Crystal & Symmetry & Method & Result \\
\hline
La2YIn3 & P4/mmm & r2SCAN meta-GGA & average QTAIM charge of La 1.17 e; average QTAIM charge of Y 1.44 e; average QTAIM charge of In -1.26 e \\
TlVI4 & P-1, No. 2 & r2SCAN+U+rVV10 & effective hole mass 14° away from the [1−11] direction 0.34 m_e; effective mass of holes at 28° to the bc-plane normal 1.1 m_e; effective hole mass 12° away from the [1−1−1] direction 4.7 m_e \\
Y6CoGa2 & P-62m, No. 189 & r2SCAN meta-GGA & DOS at EF 0.86 per eV per atom \\
MgIr2Al & Fm-3m & r2SCAN meta-GGA & rigidity modulus 121 GPa; elastic modulus (E) 304 GPa; ν 0.26; density 13 g/cm^3; modulus of hydrostatic compression 208 GPa; universal elastic anisotropy index 0.02 \\